Computed values

1. amorphous Ga$_{2}$O$_{3}$ (a-Ga$_{2}$O$_{3}$), O atom (bonded to 3 Ga; 3.66 Å from the defect) at interstitial H (charge -1; as H on metal; nearest metals Ga at 1.6 Å, Ga at 2.3 Å, Ga at 3.0 Å, Ga at 3.1 Å and Ga at 3.2 Å): r2SCAN (remark: not checked against measurements; a learned potential made the glass; usually not the lowest form at this charge; without the cell's charged background, about 0.2 eV higher per unit of positive charge; with the core hole its sign may differ) initial-state O 1s binding-energy shift (relative to its element's mean in the defect-free film) -0.19 eV, initial-state O 1s binding-energy shift (relative to the same atom without the defect) -0.65 eV
2. amorphous In-Ga-O with In:Ga = 1:5, O atom (bonded to 1 In and 2 Ga; 3.74 Å from the defect) at an O vacancy (charge 0; the missing O was bonded to 3 Ga; nearest metals Ga at 1.5 Å, Ga at 1.5 Å, Ga at 3.4 Å, Ga at 3.7 Å and Ga at 3.7 Å): r2SCAN (remark: not checked against measurements; a learned potential made the glass; includes a lasting rearrangement of the glass; with the core hole its sign may differ) initial-state O 1s binding-energy shift (relative to its element's mean in the defect-free film) 0.34 eV, initial-state O 1s binding-energy shift (relative to the same atom without the defect) 0.74 eV
3. amorphous Ga-Zn oxide (Ga:Zn = 2:1), O atom (neighbours Ga at 1.87 Å (which has 4 O), Ga at 1.88 Å (5 O), Zn at 1.96 Å (3 O)), defect-free, quenched sample 4: r2SCAN (remark: not checked against measurements; a learned potential made the glass) initial-state O 1s binding-energy shift (relative to its element's mean in the defect-free film) 0.22 eV
4. amorphous In-Ga-O with In:Ga = 1:1, O atom (bonded to 2 In and 1 Ga; 3.66 Å from the defect) at an O vacancy (charge +2; the missing O was bonded to 1 In and 2 Ga; nearest metals Ga at 2.2 Å, Ga at 2.3 Å, In at 2.5 Å, Ga at 2.8 Å and Ga at 3.6 Å): r2SCAN (remark: not checked against measurements; a learned potential made the glass; without the cell's charged background, about 0.2 eV higher per unit of positive charge; with the core hole its sign may differ) initial-state O 1s binding-energy shift (relative to its element's mean in the defect-free film) 0.55 eV, initial-state O 1s binding-energy shift (relative to the same atom without the defect) 0.75 eV
5. amorphous InGaZnO_x (In/Ga/Zn molar ratio 3/2/1), O atom (bonded to 2 In and 1 Ga; 3.15 Å from the defect) at an O vacancy (charge 0; the missing O was bonded to 3 In and 1 Ga; nearest metals In at 1.9 Å, In at 2.1 Å, In at 2.4 Å, Ga at 2.4 Å and Ga at 3.7 Å): r2SCAN (remark: not checked against measurements; a learned potential made the glass; it may ionize in a larger cell; with the core hole its sign may differ) initial-state O 1s binding-energy shift (relative to its element's mean in the defect-free film) -0.57 eV, initial-state O 1s binding-energy shift (relative to the same atom without the defect) 0.06 eV
6. amorphous In-Ga-O with In:Ga = 3:1, O atom (bonded to 3 In; 3.33 Å from the defect) at an O vacancy holding one H (charge +1; as H on metal; the missing O was bonded to 3 In and 1 Ga; nearest metals Ga at 2.0 Å, In at 2.1 Å, In at 2.2 Å, In at 2.4 Å and In at 3.6 Å): r2SCAN (remark: not checked against measurements; a learned potential made the glass; without the cell's charged background, about 0.2 eV higher per unit of positive charge; with the core hole its sign may differ) initial-state O 1s binding-energy shift (relative to its element's mean in the defect-free film) -0.12 eV, initial-state O 1s binding-energy shift (relative to the same atom without the defect) 0.18 eV
7. amorphous In-Ga-O with In:Ga = 2:1, O atom (bonded to 4 In; 3.81 Å from the defect) at an O vacancy (charge 0; the missing O was bonded to 2 In and 1 Ga; nearest metals Ga at 1.6 Å, In at 2.0 Å, In at 2.6 Å, In at 3.1 Å and In at 3.4 Å): r2SCAN (remark: not checked against measurements; a learned potential made the glass; with the core hole its sign may differ) initial-state O 1s binding-energy shift (relative to its element's mean in the defect-free film) 0.03 eV, initial-state O 1s binding-energy shift (relative to the same atom without the defect) -0.03 eV
8. amorphous InGaZnO_x (In/Ga/Zn molar ratio 2/1/3), O atom (bonded to 2 Ga and 1 Zn; to 1 Ga and 2 Zn without the defect; 2.22 Å from the defect) at an O vacancy (charge +2; the missing O was bonded to 2 Ga and 2 Zn; nearest metals Ga at 2.1 Å, Zn at 2.2 Å, Zn at 2.4 Å, Ga at 2.4 Å and Zn at 3.2 Å): r2SCAN (remark: not checked against measurements; a learned potential made the glass; without the cell's charged background, about 0.2 eV higher per unit of positive charge; with the core hole its sign may differ) initial-state O 1s binding-energy shift (relative to its element's mean in the defect-free film) 0.26 eV, initial-state O 1s binding-energy shift (relative to the same atom without the defect) 0.49 eV
9. amorphous In-Zn-O with In:Zn = 1:2, O atom (bonded to 2 In and 1 Zn; to 3 In and 1 Zn without the defect; 3.18 Å from the defect) at interstitial H (charge -1; as a hydroxyl; nearest metals Zn at 2.4 Å, Zn at 2.5 Å, In at 2.9 Å, Zn at 3.0 Å and In at 3.1 Å): r2SCAN (remark: not checked against measurements; a learned potential made the glass; it may ionize in a larger cell; metals trap two of the electrons, and in HSE06 such forms are almost never as stable as charge +1; includes a lasting rearrangement of the glass; without the cell's charged background, about 0.2 eV higher per unit of positive charge; with the core hole its sign may differ) initial-state O 1s binding-energy shift (relative to its element's mean in the defect-free film) -0.20 eV, initial-state O 1s binding-energy shift (relative to the same atom without the defect) -0.04 eV